Computed values

When BiSb3S2Te4 in Cm, No. 8 (uniaxial strain ε = +1.6% along [100]) is calculated with PET-MAD-S 1.6+D3(BJ) (machine-learned potential), the mean atomic volume is 30.6 Å³/atom.
We ran DFT (LDA) on CrTaSe4 (chromium tantalum selenide) in P-6m2, No. 187 (remark: doubtful) and found that its calculated band gap Eg is 0.00 eV.
We ran DFT-PBE on In2GaAlN4 (indium gallium aluminum nitride) in I-42m, No. 121 and found that its mean atomic volume is 13.5 Å³/atom.
When a two-dimensional (2D) nanosheet of MgGeBr6 is calculated with DFT (LDA), the VBM depth below vacuum is 7.16 eV.
We ran SevenNet-l3i5 (machine-learned potential) on ReMn5Pt2 in P4/mmm (+3% biaxial strain in the (001) plane) (remark: doubtful: it relaxed to a cell whose proportions differ from the given one's by over 8%) and found that its strain energy per atom is -0.121 meV atom⁻¹ and its half-trace of the in-plane stress tensor (compression negative) is -1.556 GPa.
When Cd4P6ICl in C2, No. 5 is calculated with DFT-PBE, the calculated Eg^dir is 1.538 eV.
When Zr2SSeTe2 in P3m1, No. 156 is calculated with PBE+D3(BJ), the unit-cell edge length a is 3.736 Å, the cell length c is 12.98 Å, the crystallographic density Dx is 5.806 g/cm³, the mean nearest-neighbor separation is 2.720 Å, the shortest S nearest-neighbour distance is 2.552 Å and the first-shell S bond distance (max.) is 2.552 Å.
We ran HSE06@PBE on a two-dimensional (2D) nanosheet of LiBiCl4 (lithium bismuth chloride) (both in-plane lattice constants changed by -0.75%) and found that its calculated band gap Eg is 3.86 eV.